HSE06 run on alpha-Si3N4 (space group P31c), N on Si's site, site 6c at 0.08 0.51 0 (remark: further charges may be stable) finished: ε(3−/2−) − E_v = 4.26 eV, E_c − ε(3−/2−) = 1.87 eV
HSE06 run on Cu2ZnSi0.667Ge0.333Te4 (space group I-42m, tetragonal), random alloy finished: theoretical energy band gap = 0.75 eV
r2SCAN+rVV10 with HSE06 band edges run on Ca5MgTe6 (space group C2/m), interstitial H, in the growth that favours it most finished: defect formation energy ΔH_D,q (q = +1, E_F = E_V) = 1.04 eV, defect formation energy ΔH_D,q (q = -1, E_F = E_V) = 3.19 eV
r²SCAN run on Ba3ZnTiWO9 (space group P63mc), (0001) surface, ending in half a plane of Zn over BaO3 and, on the other side, ending in half a plane of Zn over 3 O finished: average surface formation energy = 1.07 J m-2, average isotropic surface stress (positive = tensile) = -1.0 N/m
HSE06 run on CrLaSrO4 (space group I4mm, tetragonal), (110)-oriented surface, outermost layer a half layer of O, subsurface SrLaCrO2, from the bulk band edges finished: electron affinity = 1.99 eV
r2SCAN with HSE06 band edges run on RhNbGe (space group F-43m, cubic), B at the Ge position (BGe), defect formation energy minimized over growth conditions (remark: further charges may be stable) finished: E_form (E_F at midgap) = 3.00 eV
CCSD(T) embedded in RPA+ run on silicon dioxide (SiO2), vacancy-mediated C diffusion on the O sublattice, α-quartz, doubly negative (remark: The r2SCAN search in the smaller supercell gave a path whose top lies 0.4 eV above this path's highest saddle in that same cell; In r2SCAN a form with the empty site further from the guest, or the host further rearranged, lies up to 0.8 eV below the lowest compact form; The r2SCAN search in 72 sites also met a path whose top is at only about 4.2 eV; The lowest form's or the saddle's largest moves, in the smaller cell and then in HSE06, add up to over 0.8 Å, so HSE06's value is less sure; In earlier runs, with structures that HSE06 relaxed itself, its barrier was 4.41 eV, so r2SCAN's may not suit this or the later methods; this method missed its lab check) finished: [0 0 1] migration barrier = 4.53 eV
r2SCAN with HSE06 band edges run on magnesium aluminum oxide spinel, Li at the Mg position (LiMg) (remark: further charges may be stable) finished: ZPL (e⁻ capture at q = 0) = 5.31 eV, relaxation energy for electron capture in charge state 0 = 1.49 eV, mean phonon energy of the q → q − 1 electron-capture transition with q = 0 = 77 meV, Huang–Rhys factor S (lower bound, electron capture, q = 0) = 19.4, classical electron capture barrier for charge state 0 = 2.45 eV, E_em (radiative e⁻ capture, initial charge 0) = 3.82 eV
r²SCAN run on Al4Hf2C5 (space group R-3m, rhombohedral), (0001)-oriented surface, outermost layer Al, subsurface C finished: outward relaxation of surface Al atoms relative to the slab center = -0.09 Å
r²SCAN run on scheelite hafnium germanate, (101)-oriented surface, outermost layer O, subsurface Ge finished: E − E_VBM of occupied surface states = 0.90 eV, offset of the empty surface band minimum below the bulk CBM = 0.11 eV, azimuthally averaged tensile surface stress = -0.9 N/m
r²SCAN run on MnP-type PdSi (space group Pnma), dilute P solute (remark: it replaces Si; with a chemical potential of 0.0 eV for the replaced atom) finished: ΔH_sol (elemental solute reference) = 0.55 eV
r2SCAN+rVV10 run on La2InBi5 (space group Cmmm), (110) surface, ending in half a plane of InBi over Bi finished: azimuthally averaged tensile surface stress = 0.8 N/m
r2SCAN+rVV10 run on UO2Cl (space group Cmcm, orthorhombic) finished: shortest U–O distance = 2.06 Å, shortest U–Cl distance = 2.80 Å
r²SCAN run on Hf5TiN6 (space group C2/m), (10-1) surface, ending in Hf5TiN6 over Hf5TiN6 finished: WF = 2.18 eV
r²SCAN run on Ca2MgO3 (space group P-3m1), (10-11) surface, ending in half a plane of Ca over O and Mg, from the bulk band edges finished: electron affinity = -0.82 eV
r²SCAN run on Al23V4 (space group P6_3/mmc, hexagonal), (10-11)-oriented surface, outermost layer 3 Al (out of 5 Al), subsurface 3 Al, 2 Al, 2 V, VAl6, 2 V, 2 Al, 3 Al, 5 Al and VAl2 finished: WF = 4.18 eV